At the GGA-PBEsol level, TiW3 [Fm-3m] shows a formation energy from the elements of -0.07 eV atom⁻¹. According to r²SCAN, Ho₅Tl₂Ga(211) surface [I4/mcm] has a surface energy per unit area of 1.13 J m-2. At the r2SCANh level, LuBi₃Ta₁₂O₃₆ [Cm] shows a calculated E_g of 4.27 eV. According to G0W0@r2SCAN, Na₂AsSe₂S [C2/m] has a calculated electronic energy gap E_g in the G0W0 approximation of 2.70 eV. According to r²SCAN, Sr₇Pb₃N₂ [I4/mmm] has a bulk elastic modulus of 35 GPa. Measurements on AlP (F-43m) find a formation enthalpy of -160 kJ/mol. At the r²SCAN level, zinc-blende aluminum phosphide [F-43m] shows a formation energy from the elements of -0.76 eV atom⁻¹. According to r²SCAN, Ta4NbRh [Cmmm] has an atomic volume of 17.1 Å3/atom. According to r²SCAN, Ti₈In₄CN₃(0001) surface [P-3m1] has a surface energy per unit area of 1.99 J m-2.